Calculated properties

Li6SbAsO8 (P2) by TPSS -> theoretical energy band gap 3.46 eV
LiSe2O2Cl (Imm2), on the lattice of LiS2O2Cl by HSE06@PBE -> theoretical energy band gap 1.63 eV
Pb2ZrSnSe6 (Cm), +2.25% shear strain between [100] and [010] by PBE0@PBE -> theoretical energy band gap 2.04 eV
CrAl3 (Pm-3m) by GGA-PBEsol -> theoretical energy band gap 0.00 eV
WReO6 (P4/mmm), -3.6% biaxial strain in the (001) plane, other dimensions held by GGA-PBEsol -> theoretical energy band gap 0.00 eV
In8TeSSe6 (Cm) by r²SCAN+D3(BJ) -> theoretical energy band gap 0.83 eV
VO2 (Pmc21) by revTPSS (remark: not the ground state) -> theoretical energy band gap 0.28 eV; vs observed: VO2 (P21/c): band gap 0.6 eV
Ti2NbC2N (I4mm), -4.5% uniaxial strain along [100] by LAK -> theoretical energy band gap 0.00 eV
TiF2Cl2 (Cmmm), +1% biaxial strain in the (010) plane by PBE0 -> theoretical energy band gap 3.36 eV
PbGe2Te3 (P-3m1), +1% biaxial strain in the (0001) plane by WC -> theoretical energy band gap 0.55 eV
SnTi2O6 (C2) by LDA -> theoretical energy band gap 3.55 eV
Pb3WO5BrCl (Cmcm) by rev-vdW-DF2 -> theoretical energy band gap 2.41 eV
CaCl2 (Fm-3m) by PBE+D4 -> theoretical energy band gap 4.85 eV; vs observed: CaCl2 (Pnnm): band gap 10.5 eV (single crystal, XPS and quantum yield)
FeCoB (Amm2) by WC -> theoretical energy band gap 0.00 eV
K2AgF4 (I4/mmm), -1.5% biaxial strain in the (110) plane by GGA-PBEsol -> theoretical energy band gap 0.00 eV
LiH2OCl (Cmcm), on the lattice of LiH2OBr by HSE06@PBE -> theoretical energy band gap 6.53 eV
spinel Hf3N4 by HSE06@PBE -> theoretical energy band gap 2.00 eV; vs observed: Hf3N4 (cubic Th3P4 type, I-43d): band gap 1.8 eV (nearly direct; spectroscopy combined with theory, soft X-ray spectroscopy)
InGaAl4N6 (P3m1) by LAK -> theoretical energy band gap 2.16 eV
PtPdF8 (C2) by PW91 -> theoretical energy band gap 0.67 eV
SnSi3O8 (Immm), +3% biaxial strain in the (010) plane, other dimensions held by HSE -> theoretical energy band gap 4.64 eV
Mg4SiGe (R-3m), +1.6% biaxial strain in the (0001) plane, other dimensions held by PBE0@PBE -> theoretical energy band gap 1.12 eV
BaMgTe2O7 (Ama2), -3% uniaxial strain along [100] by GGA-PBEsol -> theoretical energy band gap 2.09 eV
BiTaS4 (P-6m2) by GGA-PBEsol -> theoretical energy band gap 0.00 eV
KAlMo2O8 (P-3m1), at 6 GPa by HSE06@PBE -> theoretical energy band gap 5.75 eV